DFT results

Q: What does r2SCAN give for rhombohedral V3BiSb (R-3m) (remark: doubtful: the cell and its end members may not have kept one structure)?
A: The energy of mixing from V3Sb2 and V3Bi2 in the R-3m structure is 27.44 meV/atom.